1. Ba3TiFe2O9 (P-3m1): PBEsol (remark: doubtful: the moment doesn't fit the electron count, so bands are partly filled on this k-mesh) largest spin moment on one atom 3.000 μB
2. monoclinic Ba6PtS5 (C2/m, monoclinic), neutral sulfur vacancy defect (site 3 of 3), calculated in a cell of 36 atoms: r²SCAN mean outward shift of the defect site's first shell of neighbours 0.049 Å, largest shift of a host atom 0.059 Å
3. AlGa5PAs2Sb3 (Cm): HSE06 mean distance from Ga to its 4 nearest neighbours 2.540 Å, mean distance from Al to its 4 nearest neighbours 2.575 Å
4. cubic AgSnBi (F-43m, cubic), magnesium replacing silver, 1 in every 8 substituted: LAK (remark: doubtful: it includes the strain energy of another functional's geometry) substitution energy -0.61 eV
5. triclinic Sc3Pt7Si4 (P-1, triclinic), neutral antisite silicon on the platinum sublattice (next to 4 Si), 28-site supercell, all Δμ = 0 relative to the elemental phases: r²SCAN formation energy 2.38 eV
6. tetragonal Hf2AlGe4 (P-4m2, tetragonal), niobium replacing hafnium, 1 in every 8 substituted: LDA density of states within about 0.4 eV of the Fermi level 0.271 states/eV per atom
7. GeSc2Te4 (I-4m2), (100) surface, 5.8 Å film: HSEsol computed smallest direct gap 1.801 eV
8. HfSn2SiO8 (Immm): HSE06@PBE computed band gap 3.91 eV
9. tetragonal FeRh5Ga4 (P4/mmm, tetragonal): SevenNet-0 (machine-learned potential) volume 14.0 Å³ per atom
10. orthorhombic In3GaSe3S (Pmc21, orthorhombic), two-dimensional crystal, 1-layer: HISS computed smallest direct gap 2.860 eV
11. tetragonal Ca5RhPd4 (P4/mmm, tetragonal), (110) face, 5.0 Å thick layer: r²SCAN density of states within about 0.2 eV of the Fermi level 0.431 states/eV per atom
12. triclinic Pt5Se3S (P1, triclinic): GFN1-xTB (tight binding) density of states within about 0.4 eV of the Fermi level 0.376 states/eV per atom
13. In4Ga3P3Sb4 (P1), Pb substituting for In (site 2 of 4), 1 in 8: r²SCAN computed gap between filled and empty levels 0.000 eV
14. hexagonal SnAg (P63/mmc, hexagonal): HSEsol density of states within about 0.4 eV of the Fermi level 0.328 states/eV per atom
15. trigonal W3MoSe3Te5 (P3m1, trigonal), scandium replacing tungsten (next to 6 Se), 1 in every 9 substituted: r²SCAN (remark: doubtful: it includes the strain energy of another functional's geometry) substitution energy -1.96 eV
16. TiSn2S6 (P-31m), sheet, 2 layers: r2SCAN+D3(BJ) electron affinity 6.23 eV